DFT results

a bilayer of MoSSe (Se-Mo-S from the bottom) on MoSSe (S-Mo-Se from the bottom) midway between AbA BcB and AbA CaC stacking (at -2% biaxial strain, sites lettered from the bottom, anions in capitals) was studied in r²SCAN+rVV10 (remark: not checked against measurements), where its total energy relative to the AbA BcB configuration equals 11.98 meV per unit cell and its interlayer gap Δz between the interfacial atomic planes equals 3.441 Å.
a bilayer of H-WSTe (S-W-Te from the bottom) in AbA CaC stacking (stacking order: bottom → top, anions: uppercase) was studied in HSE06-D3(BJ) on r²SCAN+rVV10 geometries (remark: not checked against measurements; sensitive to the layer spacing, which this method didn't relax), where its total energy relative to the AbA BcB configuration equals 27.46 meV per unit cell.
Within DFT-LDA, a bilayer of H-MoSeTe (Te-Mo-Se from the bottom) on H-MoSeTe (Se-Mo-Te from the bottom) midway between AbA BcB and AbA CaC stacking (stacking order: bottom → top, anions: uppercase) (remark: not checked against measurements) is found to have a total energy relative to the AbA BcB configuration of 19.59 meV per unit cell and an interlayer gap Δz between the interfacial atomic planes of 3.617 Å.